Co2Al9 (P21/c): calculated and measured properties

### Density
| source | value | notes |
|---|---|---|
| GGA-PBE | 3.609 g/cm³ | calculated |
| r²SCAN | 3.71 g/cm³ | calculated |
| expt. | 3.572 g/cm³ | X-ray |

### Formation energy
| source | value | notes |
|---|---|---|
| SevenNet-0 (machine-learned potential) | -0.357 eV/atom | calculated |
| GGA-PBE | -0.33 eV/atom | calculated |
| r²SCAN | -0.283 eV/atom | calculated |
| expt. | -330 kJ/mol, or -0.31 eV/atom | formation enthalpy |
| expt. | -79.2 kcal/mol, or -0.312 eV/atom | formation enthalpy, 298 K |

### Cohesive energy
| source | value | notes |
|---|---|---|
| r²SCAN | 4.08 eV/atom | calculated |
| expt. | 3.88 eV per atom | derived from measured elemental cohesive energies and formation heat |